Simulation summary

Calculations on the gas-phase reaction SnF4(C2H4) → SnF4 + C2H4 with r2SCAN-D4//PBE0-D3(BJ) (remark: not checked against measurements; a ligand is only loosely held) yield a bond dissociation enthalpy at 298 K of 39.2 kJ/mol. With r2SCAN-D4//PBE0-D3(BJ), we obtain for the gas-phase reaction Mn(EtCp)2 → Mn(EtCp) + EtCp (remark: not checked against measurements; the functionals disagree widely; a ground state's spin is unsure) a bond dissociation enthalpy at 298 K of 290.9 kJ/mol. With ωB97M(2)//PBE0-D3(BJ), we obtain for the gas-phase reaction TaEt3 → TaEt2 + Et (remark: a ground state's spin is unsure) a bond dissociation enthalpy at 298 K of 279.2 kJ/mol. With ωB97M(2)//PBE0-D3(BJ), we obtain for the gas-phase reaction NbOCl3 → NbOCl2 + Cl (remark: not checked against measurements) a bond dissociation enthalpy at 298 K of 435.3 kJ/mol. Calculations on the gas-phase reaction MoO2F2 → MoO2F + F with ωB97M-V//PBE0-D3(BJ) yield a bond dissociation enthalpy at 298 K of 540.8 kJ/mol, a Gibbs energy of reaction at 298 K and 1 bar of 495 kJ/mol, a Gibbs energy of reaction at 500 K and 1 bar of 465 kJ/mol and a Gibbs energy of reaction at 700 K and 1 bar of 434 kJ/mol. Calculations on the gas-phase reaction Ti(NMe2)3(OSiH3) → Ti(NMe2)2(OSiH3) + NMe2 with r2SCAN-D4//PBE0-D3(BJ) (remark: not checked against measurements) yield a bond dissociation enthalpy at 298 K of 322.3 kJ/mol. Calculations on the gas-phase reaction WOF4(thf) → WOF4 + THF (thf: tetrahydrofuran) with PBE0-D3(BJ) (remark: this method missed its lab check) yield a bond dissociation enthalpy at 298 K of 90.5 kJ/mol and a reaction entropy at 298 K and 1 bar of 165 J/(mol K). Calculations on the gas-phase reaction ScCl2(OMe) → ScCl2 + OMe with CCSD(T)//PBE0-D3(BJ) (remark: not checked against measurements) yield a bond dissociation enthalpy at 298 K of 502.9 kJ/mol. With ωB97M(2)//PBE0-D3(BJ), we obtain for the gas-phase reaction CoCp(C2Me2)(CO) → CoCp(CO) + butyne (C2Me2: 2-butyne, butyne: 2-butyne) (remark: this method missed its lab check; far from the other functionals) a bond dissociation enthalpy at 298 K of 238.3 kJ/mol. With PBE0-D3(BJ), we obtain for the gas-phase reaction B(SiMe3)Cl2 → BCl2 + SiMe3 (remark: not checked against measurements) a bond dissociation enthalpy at 298 K of 357.9 kJ/mol and a reaction entropy at 298 K and 1 bar of 161 J/(mol K). Calculations on the gas-phase reaction GaMe2(OiPr) → GaMe(OiPr) + Me with ωB97M(2)//PBE0-D3(BJ) (remark: not checked against measurements) yield a bond dissociation enthalpy at 298 K of 319.4 kJ/mol. Calculations on the gas-phase reaction Se(SiH3)Cl → SeCl + SiH3 with CCSD(T)//PBE0-D3(BJ) yield a bond dissociation enthalpy at 298 K of 294.7 kJ/mol. Calculations on the gas-phase reaction BH2(iPr) → BH2 + iPr with CCSD(T)//PBE0-D3(BJ) (remark: not checked against measurements) yield a bond dissociation enthalpy at 298 K of 408.8 kJ/mol. Calculations on the gas-phase reaction InH2Cl → InH2 + Cl with r2SCAN-D4//PBE0-D3(BJ) (remark: not checked against measurements) yield a bond dissociation enthalpy at 298 K of 408.7 kJ/mol. With r2SCAN-D4//PBE0-D3(BJ), we obtain for the gas-phase reaction SiF3(NEt2) → SiF2(NEt2) + F a bond dissociation enthalpy at 298 K of 659.8 kJ/mol. With ωB97M(2)//PBE0-D3(BJ), we obtain for the gas-phase reaction VCl3(OEt) → VCl3 + OEt (remark: not checked against measurements) a bond dissociation enthalpy at 298 K of 346.5 kJ/mol. Calculations on the gas-phase reaction Ag(NMe2) → Ag + NMe2 with ωB97M(2)//PBE0-D3(BJ) (remark: not checked against measurements) yield a bond dissociation enthalpy at 298 K of 119.4 kJ/mol. Calculations on the gas-phase reaction HfCl4 → HfCl3 + Cl with r2SCAN-D4//PBE0-D3(BJ) (remark: not checked against measurements) yield a bond dissociation enthalpy at 298 K of 505.4 kJ/mol. With ωB97M-V//PBE0-D3(BJ), we obtain for the gas-phase reaction SnCl3(NMe2) → SnCl3 + NMe2 (remark: not checked against measurements) a bond dissociation enthalpy at 298 K of 243.0 kJ/mol, a Gibbs energy of reaction at 298 K and 1 bar of 188 kJ/mol, a Gibbs energy of reaction at 500 K and 1 bar of 149 kJ/mol and a Gibbs energy of reaction at 700 K and 1 bar of 112 kJ/mol. Calculations on the gas-phase reaction CoCp(CO)(PEt3) → CoCp(CO) + PEt3 with r2SCAN-D4//PBE0-D3(BJ) (remark: this method missed its lab check) yield a bond dissociation enthalpy at 298 K of 185.2 kJ/mol. With ωB97M(2)//PBE0-D3(BJ), we obtain for the gas-phase reaction SnMeF3 → SnMeF2 + F a bond dissociation enthalpy at 298 K of 478.9 kJ/mol. With CCSD(T)//PBE0-D3(BJ), we obtain for the gas-phase reaction SiF3(NEtMe) → SiF3 + NEtMe (remark: not checked against measurements) a bond dissociation enthalpy at 298 K of 445.3 kJ/mol. Calculations on the gas-phase reaction MoCpMe(CO)3 → MoMe(CO)3 + Cp with ωB97M(2)//PBE0-D3(BJ) (remark: not checked against measurements; far from the other functionals) yield a bond dissociation enthalpy at 298 K of 456.5 kJ/mol. Calculations on the gas-phase reaction AuMe(PF3) → AuMe + PF3 with r2SCAN-D4//PBE0-D3(BJ) (remark: this method missed its lab check) yield a bond dissociation enthalpy at 298 K of 155.0 kJ/mol.